When gaseous Ga2(NHtBu)2Cl4 in the saturated vapor over solid Ga2(NHtBu)2Cl4 (P21/c molecular crystal with 2 formula units in the primitive unit cell) is calculated with r2SCAN-D4//rev-vdW-DF2 (remark: the same calculation in rev-vdW-DF2 missed its lab check on differences between like compounds; melting and decomposition are ignored; this method overstates metal-organics' vapor pressures, on average over tenfold; a very soft mode may overstate the entropy and pressure), the mole fraction (at the temperature where the vapor pressure is 1 Torr) is 1.
We ran r2SCAN-D4//rev-vdW-DF2 on gaseous Cr2F4O4 in the saturated vapor over solid CrO2F2 (sheet structure in P21/c, primitive cell of 4 formula units) (remark: the same calculation in rev-vdW-DF2 missed its lab check on differences between like compounds; melting and decomposition are ignored; the volume may be wrong, to judge by measurements; the crystal's bond lengths may be wrong, to judge by measurements) and found that its mole fraction (at the temperature where the vapor pressure is 1 Torr) is 8.3e-22.
We ran PBE0-D4//rev-vdW-DF2 on gaseous Zr2(C6H15NSi)2(NMe2)4 in the saturated vapor over solid Zr2(C6H15NSi)2(NMe2)4 (C6H15NSi has SMILES CC(C)(C)[Si](C)(C)[N-2]) (molecular crystal, space group P21/c, 2 formula units per primitive cell) (remark: the same calculation in rev-vdW-DF2 missed its lab check on differences between like compounds; melting and decomposition are ignored; this method overstates metal-organics' vapor pressures, on average over tenfold; a very soft mode may overstate the entropy and pressure) and found that its mole fraction (at the temperature where the vapor pressure is 1 Torr) is 1.
We ran PBE0-D4//rev-vdW-DF2 on gaseous GaBr3 in the saturated vapor over solid Ga2Br6 (P21/c molecular crystal with 2 formula units in the primitive unit cell) (remark: the same calculation in rev-vdW-DF2 missed its lab check on differences between like compounds; melting and decomposition are ignored; a very soft mode may overstate the entropy and pressure) and found that its mole fraction (at the temperature where the vapor pressure is 1 Torr) is 0.49.
We ran r2SCAN+rVV10//rev-vdW-DF2 on gaseous Rh2(C11H19N2)4 in the saturated vapor over solid Rh2(C11H19N2)4 (C11H19N2 has SMILES CC(C)(C)c1cc(C(C)(C)C)[n-]n1) (C2/c molecular crystal with 2 formula units in the primitive unit cell) (remark: the same calculation in rev-vdW-DF2 missed its lab check on differences between like compounds; melting and decomposition are ignored) and found that its mole fraction (at the temperature where the vapor pressure is 1 Torr) is 1.
We ran PBE0-D4//rev-vdW-DF2 on gaseous Ga2I6 in the saturated vapor over solid Ga2I6 (P21/c molecular crystal with 2 formula units in the primitive unit cell) (remark: the same calculation in rev-vdW-DF2 missed its lab check on differences between like compounds; melting and decomposition are ignored) and found that its mole fraction (at the temperature where the vapor pressure is 1 Torr) is 0.022.
We ran r2SCAN+rVV10//rev-vdW-DF2 on gaseous La2(C4H14NSi2)6 in the saturated vapor over solid La2(C4H14NSi2)6 (C4H14NSi2 has SMILES C[SiH](C)[N-][SiH](C)C) (molecular crystal, space group P-1, 2 formula units per primitive cell) (remark: the same calculation in rev-vdW-DF2 missed its lab check on differences between like compounds; melting and decomposition are ignored) and found that its mole fraction (at the temperature where the vapor pressure is 1 Torr) is 6.6e-06.
We ran rev-vdW-DF2 on gaseous Sb2Cl10 in the saturated vapor over solid Sb2Cl10 (SMILES [Cl][Sb-]1([Cl])([Cl])([Cl])[Cl+][Sb-]([Cl])([Cl])([Cl])([Cl])[Cl+]1) (P21/c molecular crystal with 4 formula units in the primitive unit cell) (remark: this method missed its lab check on differences between like compounds; melting and decomposition are ignored; this functional's sublimation energies depend on the pseudopotentials) and found that its mole fraction (at the temperature where the vapor pressure is 1 Torr) is 4.3e-07.
When gaseous AlC6H16NO in the saturated vapor over solid Al2(C2H6NO)2(Et)4 (C2H6NO has SMILES NCC[O-]) (P21/c molecular crystal with 2 formula units in the primitive unit cell) is calculated with rev-vdW-DF2 (remark: this method missed its lab check on differences between like compounds; melting and decomposition are ignored; this method overstates metal-organics' vapor pressures, on average over tenfold; this functional's sublimation energies depend on the pseudopotentials), the mole fraction (at the temperature where the vapor pressure is 1 Torr) is 0.082.
We ran r2SCAN+rVV10//rev-vdW-DF2 on gaseous Al(tmeda)H3 in the saturated vapor over solid Al(tmeda)H3 (chain-type crystal, SG P21/c, 4 f.u./primitive cell) (remark: the same calculation in rev-vdW-DF2 missed its lab check on differences between like compounds; melting and decomposition are ignored) and found that its mole fraction (at the temperature where the vapor pressure is 1 Torr) is 1.
We ran r2SCAN-D4//rev-vdW-DF2 on gaseous ZrC20H40O5 in the saturated vapor over solid Zr2(thd)2(OiPr)6 (molecular crystal, space group P-1, 1 formula unit per primitive cell, an ordered model of a disordered crystal) (remark: the same calculation in rev-vdW-DF2 missed its lab check on differences between like compounds; melting and decomposition are ignored; this method overstates metal-organics' vapor pressures, on average over tenfold; a very soft mode may overstate the entropy and pressure) and found that its mole fraction (at the temperature where the vapor pressure is 1 Torr) is 0.22.
When gaseous GaC6H13O3 in the saturated vapor over solid Ga2(C4H7O3)2(Me)4 (C4H7O3 has SMILES COC(=O)C(C)[O-]) (P21/c molecular crystal with 2 formula units in the primitive unit cell) is calculated with PBE0-D4//rev-vdW-DF2 (remark: the same calculation in rev-vdW-DF2 missed its lab check on differences between like compounds; melting and decomposition are ignored; this method overstates metal-organics' vapor pressures, on average over tenfold), the mole fraction (at the temperature where the vapor pressure is 1 Torr) is 0.038.
When gaseous MoOF4 in the saturated vapor over solid MoOF4 (chain structure, space group P21/c, 8 formula units per primitive cell) is calculated with PBE0-D4//rev-vdW-DF2 (remark: the same calculation in rev-vdW-DF2 missed its lab check on differences between like compounds; melting and decomposition are ignored), the mole fraction (at the temperature where the vapor pressure is 1 Torr) is 1.
When gaseous TiC6Cl2H14O2 in the saturated vapor over solid Ti2(OiPr)4Cl4 (molecular crystal, space group P21/c, 2 formula units per primitive cell) is calculated with r2SCAN+rVV10//rev-vdW-DF2 (remark: the same calculation in rev-vdW-DF2 missed its lab check on differences between like compounds; melting and decomposition are ignored; a very soft mode may overstate the entropy and pressure), the mole fraction (at the temperature where the vapor pressure is 1 Torr) is 1.
When gaseous Zr2(acac)2(OiPr)6 in the saturated vapor over solid Zr2(acac)2(OiPr)6 (P-1 molecular crystal with 1 formula unit in the primitive unit cell) is calculated with rev-vdW-DF2 (remark: this method missed its lab check on differences between like compounds; melting and decomposition are ignored; this method overstates metal-organics' vapor pressures, on average over tenfold; the volume may be wrong, to judge by measurements; this functional's sublimation energies depend on the pseudopotentials), the mole fraction (at the temperature where the vapor pressure is 1 Torr) is 1.
When gaseous ZnC12H24N2S4 in the saturated vapor over solid Zn2(C6H12NS2)4 (C6H12NS2 has SMILES CCN(C(=S)[S-])C(C)C) (molecular crystal, space group P21/c, 2 formula units per primitive cell) is calculated with r2SCAN+rVV10//rev-vdW-DF2 (remark: the same calculation in rev-vdW-DF2 missed its lab check on differences between like compounds; melting and decomposition are ignored), the mole fraction (at the temperature where the vapor pressure is 1 Torr) is 1.
We ran PBE0-D4//rev-vdW-DF2 on gaseous Al2(C2H7N2)2(Me)4 in the saturated vapor over solid Al2(C2H7N2)2(Me)4 (C2H7N2 has SMILES CN(C)[NH-]) (molecular crystal, space group P-1, 1 formula unit per primitive cell, hypothetical packing copied from the Ga analogue) (remark: the same calculation in rev-vdW-DF2 missed its lab check on differences between like compounds; melting and decomposition are ignored; this method overstates metal-organics' vapor pressures, on average over tenfold; a very soft mode may overstate the entropy and pressure) and found that its mole fraction (at the temperature where the vapor pressure is 1 Torr) is 1.
When gaseous GaC9H19N2 in the saturated vapor over solid Ga2(C7H13N2)2(Me)4 (C7H13N2 has SMILES CC(C)[N-]C1=NCCC1) (molecular solid in P21/c, primitive cell of 2 formula units, assumed to pack like the corresponding aluminum compound) is calculated with PBE0-D4//rev-vdW-DF2 (remark: the same calculation in rev-vdW-DF2 missed its lab check on differences between like compounds; melting and decomposition are ignored; this method overstates metal-organics' vapor pressures, on average over tenfold), the mole fraction (at the temperature where the vapor pressure is 1 Torr) is 0.99.
When gaseous In3(C2H6Sb)3(Me)6 in the saturated vapor over solid In3(C2H6Sb)3(Me)6 (C2H6Sb has SMILES [CH3][Sb-][CH3]) (molecular crystal, space group P21/c, 4 formula units per primitive cell) is calculated with rev-vdW-DF2 (remark: this method missed its lab check on differences between like compounds; melting and decomposition are ignored; this method overstates metal-organics' vapor pressures, on average over tenfold; a very soft mode may overstate the entropy and pressure; this functional's sublimation energies depend on the pseudopotentials), the mole fraction (at the temperature where the vapor pressure is 1 Torr) is 1.
We ran r2SCAN+rVV10//rev-vdW-DF2 on gaseous PbBr2 in the saturated vapor over solid PbBr2 (chain structure, space group Pnma, 4 formula units per primitive cell) (remark: the same calculation in rev-vdW-DF2 missed its lab check on differences between like compounds; melting and decomposition are ignored; the crystal's vibrations may need more k-points) and found that its mole fraction (at the temperature where the vapor pressure is 1 Torr) is 0.97.
We ran r2SCAN+rVV10//rev-vdW-DF2 on gaseous Cu(OAc) in the saturated vapor over solid Cu(OAc) (chain-type crystal, SG P21/m, 4 f.u./primitive cell) (remark: the same calculation in rev-vdW-DF2 missed its lab check on differences between like compounds; melting and decomposition are ignored; a free molecule has an imaginary mode) and found that its mole fraction (at the temperature where the vapor pressure is 1 Torr) is 1.4e-11.
We ran r2SCAN-D4//rev-vdW-DF2 on gaseous Ga2(C8H18As)2(Et)4 in the saturated vapor over solid Ga2(C8H18As)2(Et)4 (C8H18As has SMILES CC(C)(C)[As-]C(C)(C)C) (molecular crystal, space group P2/c, 2 formula units per primitive cell, hypothetical packing copied from the In analogue) (remark: the same calculation in rev-vdW-DF2 missed its lab check on differences between like compounds; melting and decomposition are ignored; this method overstates metal-organics' vapor pressures, on average over tenfold) and found that its mole fraction (at the temperature where the vapor pressure is 1 Torr) is 0.99.
When gaseous Hf2(NMe2)8 in the saturated vapor over solid Hf2(NMe2)8 (C2/c molecular crystal with 2 formula units in the primitive unit cell) is calculated with PBE0-D4//rev-vdW-DF2 (remark: the same calculation in rev-vdW-DF2 missed its lab check on differences between like compounds; melting and decomposition are ignored; this method overstates metal-organics' vapor pressures, on average over tenfold; a very soft mode may overstate the entropy and pressure), the mole fraction (at the temperature where the vapor pressure is 1 Torr) is 7.6e-12.
We ran r2SCAN+rVV10//rev-vdW-DF2 on gaseous Os3(CO)12 in the saturated vapor over solid Os3(CO)12 (P21/c molecular crystal with 4 formula units in the primitive unit cell) (remark: the same calculation in rev-vdW-DF2 missed its lab check on differences between like compounds; melting and decomposition are ignored) and found that its mole fraction (at the temperature where the vapor pressure is 1 Torr) is 1.
We ran rev-vdW-DF2 on gaseous Hf2I8 in the saturated vapor over solid HfI4 (chain-type crystal, SG C2/c, 4 f.u./primitive cell) (remark: this method missed its lab check on differences between like compounds; melting and decomposition are ignored; the crystal's vibrations may need more k-points; this functional's sublimation energies depend on the pseudopotentials) and found that its mole fraction (at the temperature where the vapor pressure is 1 Torr) is 4.2e-08.
We ran r2SCAN-D4//rev-vdW-DF2 on gaseous CuC8H17N2 in the saturated vapor over solid Cu2(iPr-amd)2 (C2/c molecular crystal with 4 formula units in the primitive unit cell) (remark: the same calculation in rev-vdW-DF2 missed its lab check on differences between like compounds; melting and decomposition are ignored; this method overstates metal-organics' vapor pressures, on average over tenfold; a very soft mode may overstate the entropy and pressure) and found that its mole fraction (at the temperature where the vapor pressure is 1 Torr) is 8.7e-21.
We ran rev-vdW-DF2 on gaseous GaC6H16NO in the saturated vapor over solid Ga2(dmae)2(Me)4 (molecular crystal, space group Pna21, hypothetical packing copied from the In analogue) (remark: this method missed its lab check on differences between like compounds; melting and decomposition are ignored; this method overstates metal-organics' vapor pressures, on average over tenfold; this functional's sublimation energies depend on the pseudopotentials) and found that its mole fraction (at the temperature where the vapor pressure is 1 Torr) is 0.41.
We ran r2SCAN-D4//rev-vdW-DF2 on gaseous Cu2(C11H23N2O)2 in the saturated vapor over solid Cu2(C11H23N2O)2 (C11H23N2O has SMILES CC(C)N=C([N-]C(C)C)OC(C)(C)C) (molecular crystal, space group 61 (Pbca), unit cell of 4 formula units) (remark: the same calculation in rev-vdW-DF2 missed its lab check on differences between like compounds; melting and decomposition are ignored; this method overstates metal-organics' vapor pressures, on average over tenfold) and found that its mole fraction (at the temperature where the vapor pressure is 1 Torr) is 1.
When gaseous Al2(C4H7O3)2(Me)4 in the saturated vapor over solid Al2(C4H7O3)2(Me)4 (C4H7O3 has SMILES COC(=O)C(C)[O-]) (molecular solid in P21/c, primitive cell of 2 formula units, assumed to pack like the corresponding gallium compound) is calculated with r2SCAN-D4//rev-vdW-DF2 (remark: the same calculation in rev-vdW-DF2 missed its lab check on differences between like compounds; melting and decomposition are ignored; this method overstates metal-organics' vapor pressures, on average over tenfold), the mole fraction (at the temperature where the vapor pressure is 1 Torr) is 0.99.
We ran r2SCAN-D4//rev-vdW-DF2 on gaseous GaC8H18NO in the saturated vapor over solid Ga2(C6H12NO)2(Me)4 (C6H12NO has SMILES CC([O-])=NC(C)(C)C) (molecular crystal, space group P-1, hypothetical packing copied from the Al analogue) (remark: the same calculation in rev-vdW-DF2 missed its lab check on differences between like compounds; melting and decomposition are ignored; this method overstates metal-organics' vapor pressures, on average over tenfold; a free molecule has an imaginary mode) and found that its mole fraction (at the temperature where the vapor pressure is 1 Torr) is 1.
We ran PBE0-D4//rev-vdW-DF2 on gaseous CuC7H12N3 in the saturated vapor over solid Cu2(C7H12N3)2 (C7H12N3 has SMILES C1CN=C2[N-]CCCN2C1) (P21/c molecular crystal with 2 formula units in the primitive unit cell) (remark: the same calculation in rev-vdW-DF2 missed its lab check on differences between like compounds; melting and decomposition are ignored; this method overstates metal-organics' vapor pressures, on average over tenfold; a very soft mode may overstate the entropy and pressure) and found that its mole fraction (at the temperature where the vapor pressure is 1 Torr) is 2.2e-14.
When gaseous Ga2(C8H15N2)2(Et)4 in the saturated vapor over solid Ga2(C8H15N2)2(Et)4 (C8H15N2 has SMILES CCC(C)N=C1CCC[N-]1) (molecular crystal, space group P21/c, 2 formula units per primitive cell, hypothetical packing copied from the Al analogue) is calculated with PBE0-D4//rev-vdW-DF2 (remark: the same calculation in rev-vdW-DF2 missed its lab check on differences between like compounds; melting and decomposition are ignored; this method overstates metal-organics' vapor pressures, on average over tenfold), the mole fraction (at the temperature where the vapor pressure is 1 Torr) is 0.00035.